Computed values

PbSnRh (Pba2, orthorhombic) (2/2 SL) was studied in PBEsol, where its volume per atom equals 21.4 Å³/atom.